In<sub>2</sub>AlN<sub>3</sub>(010) slab in Imm2, 5.1 Å film by GGA-PBEsol → electron affinity 4.5 eV